Calculated properties

At the r²SCAN ΔSCF on HSE06 geometries level, a Ge atom (bonded to 2 Si at 2.42 to 2.47 Å and 1 Ge at 2.45 Å; 2.1 Å from the defect's centre; 6.4 Å into the Si0.5Ge0.5 from the interface) at a Ge vacancy (charge -1; spin moment 1 μB; 7.8 Å into the Si0.5Ge0.5 from the interface) in a stack of fully strained Si0.5Ge0.5 on Si(001) (remark: atoms' shifts narrowly missed their lab check; one small model of the interface; the mean of any spin-split line) shows a defect-induced shift in the Ge 2p binding energy of the same atom of -0.82 eV.
According to PBEsol (partly with r²SCAN force constants) + T-matrix and Boltzmann transport, a Cr dopant on a C site in 4H-SiC (P6_3mc) (4H, C(k) site, q = 0, 2 unpaired spins, Cr relaxes off-site to a geometry resembling Cr_i–V_C, n_def = 1×10²⁰ cm⁻³) (remark: the same calculation in r2SCAN missed its lab check; leaves out scattering by the defect's spin or reorientation; from a small supercell, whose images affect the defect strongly) has a mean defect-induced phonon scattering rate at 2 THz of 0.80 ns⁻¹, a mean defect-induced phonon scattering rate at 3 THz of 5.7 ns⁻¹, a mean defect-induced phonon scattering rate at 4 THz of 39 ns⁻¹, a mean defect-induced phonon scattering rate at 6 THz of 270 ns⁻¹, a mean defect-induced phonon scattering rate at 8 THz of 190 ns⁻¹ and a mean defect-induced phonon scattering rate at 12 THz of 170 ns⁻¹.
At the r²SCAN on r²SCAN+rVV10 geometries level, a C atom (in C5H2F6O2; bonded to 2 C and O) of reacted hexafluoroacetylacetone (enol) (turned into C5H3F6O3 (with OH from the slab, on Ge)) on Ge(100)-(2×1), with one OH and one H on each dimer, and every OH on the same side of the row (coverage 0.78 per nm²) (remark: other products may be lower; less sure, as electrons probably drifted into a level that the hole pulls down) shows an atoms-in-molecules (AIM) charge on C with the core vacancy present and its charge counted of -0.54 e and a Bader electron gain ΔN of the adsorbate in response to core ionization (overestimates the transferred charge) of 0.19.
According to LAK on r²SCAN geometries, an O atom (neighbours Zn at 1.98 Å (which has 4 O), Zn at 2.03 Å (4 O), In at 2.11 Å (3 O), In at 2.34 Å (5 O); 3.35 Å from the defect) at an O vacancy with one H 2.7 Å away (charge 0; as H on metal; the missing O was bonded to 1 In and 2 Zn; the metals nearest to the vacant site are In at 1.7 Å, Zn at 2.2 Å, Zn at 2.5 Å, Zn at 2.6 Å and Zn at 3.1 Å) in amorphous indium zinc oxide with an atomic In:Zn ratio of 1:5 (remark: not checked against measurements; a learned potential made the glass; this form is never the stable one in HSE06) has a ¹⁷O Fermi contact term of -23.1 MHz, an oxygen-17 principal hyperfine parameter A of smallest magnitude of -12.7 MHz, a ¹⁷O hyperfine tensor eigenvalue of second-largest magnitude of -13.2 MHz and an oxygen-17 principal hyperfine parameter A of largest magnitude of -43.3 MHz.
According to HSE06, a Sc dopant on a Hf site paired with a C dopant on an O site in HfZrO4 (Pc) (ordered alloy, lowest-energy configuration for each charge state) (remark: not checked against measurements) has a lowest principal elastic dipole moment at charge -1 and E_F = E_v (positive sign: defect expands the lattice) of -1.6 eV, an elastic dipole tensor, middle principal component, q = -1, E_F at VBM, positive if the defect expands the lattice of 14.8 eV and a highest principal component of the elastic dipole tensor, P_max (charge state -1, Fermi level at the valence band maximum, positive for expansion of the host) of 16.8 eV.
At the HSE06 level, a Sb dopant on a N site in AlN (charge -1, spin 1/2, about Cs symmetry, nucleus: Al with 4 N at 1.86 to 1.90 Å, 4.92 Å from the atom with the most spin, mean of 2 alike) shows a net spin within the atom's Voronoi cell of 0.011 electrons, a site-projected net spin of s character (PAW sphere) of 0.004 electrons, a p contribution to the site's PAW-sphere spin magnetisation of 0.003 electrons and an integrated d spin density inside the atomic PAW sphere of 0.001 electrons.
At the r²SCAN+rVV10 level, the reaction Si-O + HBr → Si-Br + H-O of one molecule with one Si-O bond in amorphous HfSiO4 (at one 1.61 Å bond picked for a low transition state, with the attacked Si bonded to 4 O, and the leaving O to 1 Si and 1 Hf at an angle of 109° to the bond, with the molecule beside it, before it reacts) (remark: a learned potential made the glass; other bonds change too; the molecule is no longer intact at the start) shows a d(Si–O) between the attacked and leaving atoms of 1.67 Å, an internuclear distance r between the attacked silicon and the bromine of the attacking molecule of 3.55 Å, a distance of the transferred hydrogen atom from the molecule's bromine atom of 1.88 Å and a distance between the leaving O and the transferred H of 1.02 Å.
According to LC-ωPBE-D3(BJ)/SMD//B3LYP-D4, the aqueous cleavage of the Si-Si bond of Si(OH)3-Si(OH)3 (a cluster model of silicon) by F⁻ (associative pathway, 3 additional explicit waters, etchant concentration 1 mol/L) (remark: this method missed its lab check) has a Δ‡G at 25 °C (greatest increase from the reactants or any preceding local minimum) of 92.3 kJ mol⁻¹ and a log10 of the per-bond transition state theory rate in s⁻¹ at 25 °C in 1 M etchant of -3.4.
At the DD-PBE0 on HSE06 geometries level, Cr at an interstitial site in zincblende SiGe (an ordered alloy, charge +1, spin 5/2, about Td symmetry, nucleus: Ge with 4 Si at 2.40 to 2.46 Å and 1 Cr at 2.82 Å, 2.82 Å from the atom with the most spin, mean of 6 alike) shows a net spin within the atom's Voronoi cell of 0.055 electrons.
At the HISS level, a Ga-site vacancy close to the Al2O3/In0.5Ga0.5As(001) interface (As-terminated substrate) (IF 1, upper As-terminated (001) In0.5Ga0.5As face against Al2O3, depth 2.4 Å in In0.5Ga0.5As, NN: 4 As) (remark: one site in one model; one charge is only metastable; includes a wider rearrangement of the stack; not converged with the cell's size; the same calculation in HSE06 missed its lab check) shows a trap energy E_T − E_V for the -1/-3 transition, with respect to the In0.5Ga0.5As valence band of 0.94 eV.
At the DD-PBE0 on HSE06 geometries level, a W dopant on a Hf site paired with a Sc dopant on a Hf site in monoclinic HfO2 (P2_1/c) (charge 0, spin 1/2, about C1 symmetry, nucleus: O with 1 W at 1.98 Å, 1 Hf at 2.06 Å and 1 Sc at 2.09 Å, 1.98 Å from the atom with the most spin) shows a Fermi contact hyperfine coupling a_iso of ¹⁷O of 0.73 MHz, an anisotropic part b of the ¹⁷O hyperfine interaction (A∥ = a_iso + 2b) of -4.69 MHz, a ¹⁷O nuclear quadrupole coupling e²Qq/h of -2.73 MHz and a net spin within the atom's Voronoi cell of 0.031 electrons.
According to rev-vdW-DF2, an ordered monolayer of the sulfonic acid C12H26O3S (R-SO3H → RSO3* + ½ H2, R = dodecyl) on bare Ta(110) (4.35 molecules per nm², 1 per cell) (remark: not checked against measurements) has a reaction energy per molecule relative to the uncoated surface and gas-phase molecules (negative = favorable) of -3.38 eV, an energy change per unit area on reaction of the gas with the uncoated surface (negative if energy is released) of -14.7 eV/nm² and a work function Φ of the uncoated substrate of 4.98 eV.
According to r2SCAN, Be substituting for In at the P core of the full 60° dislocation in cubic InP (F-43m) (Burgers vector 1/2⟨110⟩, line along ⟨110⟩, glide plane (111), core structure: glide set, with a 5/7 ring and a single period, one defect per 16.7 Å of line) (remark: not checked against measurements; includes the potential of a charged line, which depends on the cell) has a charge transition level ε(+1/-1) at the dislocation core, relative to the bulk VBM of 0.78 eV.
At the HSE06 level, F on O's site next to Mg on Al's site in theta-Al2O3 (C2/m) (charge +1, spin 1/2, on the O site with 3 Al at a mean 1.83 Å and the Al site with 6 O at a mean 1.93 Å, about C1 symmetry, nucleus: F with 2 Al at 1.78 to 2.09 Å and 1 Mg at 2.13 Å, part of the defect, 3.11 Å from the atom with the most spin) (remark: HSE06, which gave the structure, may spread the hole too far; in a test radical the isotropic part was over 25% off the all-electron value) shows a principal value of A(¹⁹F) with the smallest magnitude of -0.16 MHz, an intermediate-magnitude principal value of the ¹⁹F hyperfine tensor of -4.16 MHz, a ¹⁹F principal hyperfine coupling constant (largest in magnitude) of -4.87 MHz and a core spin-polarization component of the ¹⁹F isotropic HFCC of 0.20 MHz.
According to a mean-field microkinetic model on optB88-vdW//rev-vdW-DF2 (worse than guessing on published processes), thermal ALD of RuAl on Al/Ru-terminated RuAl(110) from Ru(chd)(CO)3, then Al(C2H5)3 (doses: 10 Pa for 2 s then 100 Pa for 10 s, with 5 s purges, chd: 1,3-cyclohexadiene) (remark: this model missed its lab check; growth from the precursor alone may be false; the model has no sink for the precursor's carbon, so any that stays limits growth; no growth of RuAl, with solid C favoured; that may be false, as this functional puts deposition too far uphill; the precursor alone deposits more if its residues can form a compound) has a net GPC (Al, 200 °C) of 0.00 atoms/nm², a net GPC (Ru, 200 °C) of 0.00 atoms/nm², a net GPC (Al, 300 °C) of 0.00 atoms/nm² and a net GPC (Ru, 300 °C) of 0.00 atoms/nm².
According to rev-vdW-DF2, the surface reaction H2(ad) → 2 H(ad) on Mo(321) with coadsorbed CO (9.0 nm⁻²) (slab cell with a surface area of 1.11 nm²) (remark: this method missed its lab check on clean surfaces' barriers; the layer has a lower arrangement that the search missed; the search may have missed a lower arrangement of the layer) has an E_a from the adsorbed reactant of 0.20 eV, a transition-state level on the energy profile, with the gas-phase reactant as zero of -0.07 eV and a transition-state destabilisation relative to the clean surface, both energies referenced to the gas (positive = less stable) of 0.34 eV.